DFT results

formula & system & functional & remark & result \\
\hline
borophosphosilicate glass with three B and two P to 14 Si (modelled as Si28B6P4O75) & reaction P-O + HF → P-F + H-O of one molecule with one P-O bond, at one 1.57 Å bond picked for a low transition state and for a low product, with the attacked P bonded to 4 O, and the leaving O to 1 P and 1 Si at an angle of 151° to the bond & r²SCAN+rVV10 & the glass is a bond-switching model & computed zone-center band gap of the bare supercell before adding the molecule 5.78 eV; computed cell bandgap at the Γ point with the molecule adjacent, prior to reaction 5.73 eV; computed band gap E$_g$ of the simulation cell (Γ point, product) 5.79 eV \\
organosilicate glass (SiCOH) with 25% of the bridging O atoms replaced by CH$_2$ (Si$_{32}$C$_{16}$O$_{48}$H$_{32}$ supercell) & reaction Si-C + HF → Si-F + H-C of one molecule with one Si-C bond, scission of a representative 1.85 Å bond, with 2 O and 2 C around the attacked silicon and 2 H and 2 Si around the leaving carbon, whose other bonds lie 105°, 109° and 118° from it & r²SCAN+rVV10 & the glass is a bond-switching model & computed zone-center band gap of the bare supercell before adding the molecule 5.35 eV; computed cell bandgap at the Γ point with the molecule adjacent, prior to reaction 5.36 eV; computed E$_g$ (Γ point, TS) 5.36 eV; computed band gap E$_g$ of the simulation cell (Γ point, product) 5.29 eV \\
SiBCN (amorphous, 8 at% H, model formula Si$_{28}$B$_{24}$N$_{54}$C$_8$H$_{10}$) & reaction Si-C + H2 → Si-H + H-C of one molecule with one Si-C bond, scission of a representative 1.9 Å bond, with 3 N and 1 C around the attacked silicon and 2 B and 2 Si around the leaving carbon, whose other bonds lie 99°, 107° and 119° from it & PBE0-D3(BJ) on r²SCAN+rVV10 geometries & the glass is a bond-switching model; this glass's gap and easiest reactions may be those of defects & computed zone-center band gap of the bare supercell before adding the molecule 4.09 eV; computed cell bandgap at the Γ point with the molecule adjacent, prior to reaction 4.09 eV; computed E$_g$ (Γ point, TS) 4.09 eV; computed band gap E$_g$ of the simulation cell (Γ point, product) 4.06 eV \\
reduced-density amorphous SiO$_2$ & reaction Si-O + H2O → Si-OH + H-O of one molecule with one Si-O bond, one bond chosen as representative, 1.63 Å long, coordination 4 O at the attacked Si and 2 Si at the leaving O, angle at that O 127° & PBE0-D3(BJ) on r²SCAN+rVV10 geometries & the glass is a bond-switching model & computed zone-center band gap of the bare supercell before adding the molecule 8.21 eV; computed cell bandgap at the Γ point with the molecule adjacent, prior to reaction 7.76 eV; computed E$_g$ (Γ point, TS) 7.89 eV; computed band gap E$_g$ of the simulation cell (Γ point, product) 8.00 eV \\
amorphous Ta2O5 & reaction Ta-O + HF → Ta-F + H-O of one molecule with one Ta-O bond, at one 1.9 Å bond picked as typical, with the attacked Ta bonded to 6 O, and the leaving O to 3 Ta at angles of 125° and 140° to the bond & r²SCAN+rVV10 & a learned potential made the glass & computed zone-center band gap of the bare supercell before adding the molecule 3.69 eV \\
vitreous LaAlO$_3$ & reaction La-O + NH3 → La-NH2 + H-O of one molecule with one La-O bond, attack at La in 6-fold O coordination, breaking a typical 2.45 Å bond to O, which has 1 Al and 3 La nearest neighbors and bond angles of 99°, 112° and 121° with that bond & PBE0-D3(BJ) on r²SCAN+rVV10 geometries & a learned potential made the glass; the attacked bond doesn't fully break & computed band gap E$_g$ of the simulation cell (Γ point, product) 5.87 eV \\
SiOCN (amorphous, 11 at% H, model formula Si$_{40}$O$_{40}$N$_{18}$C$_{10}$H$_{14}$) & reaction Si-N + NH3 → Si-NH2 + H-N of one molecule with one Si-N bond, cleavage of one typical 1.77 Å bond between the attacked Si (bonded to 1 O, 3 N) and N (bonded to 3 Si, at 119° and 122° to the cleaved bond) & PBE0-D3(BJ) on r²SCAN+rVV10 geometries & the glass is a bond-switching model; the highest of 2 saddles & computed E$_g$ (Γ point, TS) 6.05 eV \\
amorphous SiCN:H dielectric whose H atomic fraction is 39% (represented by Si$_{36}$N$_{22}$C$_{28}$H$_{54}$) & reaction Si-N + HCl → Si-Cl + H-N of one molecule with one Si-N bond, at one 1.79 Å bond picked for a low product and as typical, with the attacked Si bonded to 4 N, and the leaving N to 3 Si at angles of 112° and 127° to the bond & PBE0-D3(BJ) on r²SCAN+rVV10 geometries & the glass is a bond-switching model; the highest of 3 saddles; a higher saddle may lie on the way & computed E$_g$ (Γ point, TS) 5.44 eV \\
Si$_{30}$B$_8$O$_{72}$ model of borosilicate glass with four B for every 15 Si & reaction Si-O + H2O → Si-OH + H-O of one molecule with one Si-O bond, one bond chosen as representative, 1.63 Å long, coordination 4 O at the attacked Si and 2 Si at the leaving O, angle at that O 124° & r²SCAN+rVV10 & the glass is a bond-switching model; a higher saddle may lie on the way & computed E$_g$ (Γ point, TS) 5.92 eV \\
amorphous SiO$_2$ with one OH group per six Si atoms (Si$_{36}$O$_{75}$H$_6$ model) & reaction Si-O + H2 → Si-H + H-O of one molecule with one Si-O bond, scission of one 1.63 Å bond chosen for its low-energy product, with 4 O around the attacked silicon and 2 Si subtending 125° at the leaving oxygen & PBE0-D3(BJ) on r²SCAN+rVV10 geometries & the glass is a bond-switching model & computed zone-center band gap of the bare supercell before adding the molecule 8.32 eV; computed cell bandgap at the Γ point with the molecule adjacent, prior to reaction 8.38 eV; computed E$_g$ (Γ point, TS) 7.07 eV; computed band gap E$_g$ of the simulation cell (Γ point, product) 8.13 eV \\
OSG (SiCOH) with one methyl group per Si atom (modeled as Si$_{22}$C$_{22}$O$_{33}$H$_{66}$) & reaction Si-O + HF → Si-F + H-O of one molecule with one Si-O bond, at one 1.63 Å bond selected for a low product energy, attacked Si coordinated by 3 O and 1 C, leaving O by 2 Si, Si–O–Si angle 135° & PBE0-D3(BJ) on r²SCAN+rVV10 geometries & the glass is a bond-switching model & computed zone-center band gap of the bare supercell before adding the molecule 7.66 eV; computed cell bandgap at the Γ point with the molecule adjacent, prior to reaction 7.64 eV; computed E$_g$ (Γ point, TS) 7.64 eV; computed band gap E$_g$ of the simulation cell (Γ point, product) 7.63 eV \\
amorphous SiOₓ with x = 1.75 (modelled as Si40O70) & reaction Si-Si + HF → Si-F + H-Si of one molecule with one Si-Si bond, at one 2.35 Å bond picked for a low product, with the attacked Si bonded to 3 O and 1 Si, and the leaving Si to 3 O and 1 Si at angles of 106°, 111° and 113° to the bond & PBE0-D3(BJ) on r²SCAN+rVV10 geometries & the glass is a bond-switching model & computed zone-center band gap of the bare supercell before adding the molecule 6.37 eV; computed cell bandgap at the Γ point with the molecule adjacent, prior to reaction 6.38 eV; computed E$_g$ (Γ point, TS) 6.40 eV; computed band gap E$_g$ of the simulation cell (Γ point, product) 6.41 eV \\